MACE-MPA-0 (machine-learned potential) gives monoclinic Na2YScS4 (space group P2/m) a polycrystalline shear modulus in the Voigt-Reuss-Hill approximation of 27.35 GPa, a polycrystalline Young's modulus (Hill) of 67.86 GPa, a highest Γ-point phonon frequency of the simulation cell of 293.9 1/cm, a Poisson's ratio (Voigt–Reuss–Hill average) of 0.240, a longitudinal wave speed c_L in a polycrystal of 5.234 km/s and a polycrystalline shear wave velocity of 3.060 km/s.

TASK gives cubic Sr3NF3 (space group Pm-3m) a calculated lowest direct bandgap of 3.107 eV.

AFQMC gives monoclinic Na2CN2 (space group C2/m) a cohesion energy of 4.425 eV per atom.

r2SCAN predicts that orthorhombic W3Rh5 (space group Amm2) has a mean atomic volume of 14.3 Å³/atom.